compound & space group & method & remark & result \\
\hline
EuGe2Zn2 & P4/nmm & r²SCAN & - & NN Zn–Ge separation 2.43 angstrom; NN Eu–Ge separation 3.28 angstrom \\
Ag6BaGa2 & P4/mmm & r²SCAN & metallic, and in good metals electrons carry most of the heat & bulk modulus divided by modulus of rigidity 3.18; longitudinal wave velocity 3.41 km s⁻¹; speed of sound (transverse waves) 1.60 km s⁻¹; mean sound speed 1.81 km s⁻¹; characteristic Debye temperature Θ 196 K; κ_min 0.49 W/m-K \\
BaCo4HoO7 & Cmc2_1 & r²SCAN+U & - & average electron effective mass 16.00 m_0 \\
Al2AmO6Pu & Cm & r²SCAN & - & NN Al–O separation 1.88 angstrom; NN Pu–O separation 2.42 angstrom; NN Am–O separation 2.45 angstrom \\
Sc4Se3Si & I4/mmm & r²SCAN & - & ⟨V_Bader⟩(Sc) 11.4 Å3; ⟨V_Bader⟩(Si) 30.5 Å3; ⟨V_Bader⟩(Se) 29.1 Å3 \\
Al2C2Nb3Ti & P3m1 & r²SCAN & - & NN Ti–C separation 2.11 angstrom; NN Nb–C separation 2.18 angstrom; NN Nb–Al separation 2.87 angstrom; NN Ti–Al separation 2.87 angstrom \\
Au2GaSr2 & C2/m & r²SCAN & - & reflectance trough wavelength 470 nm; dip reflectance 44 % \\
PaIr3 & Pm-3m & r²SCAN & - & L* value 77; CIELAB a* (+ red, − green) -2; CIELAB yellow-blue coordinate b* 5; chroma (C*_ab) 5 \\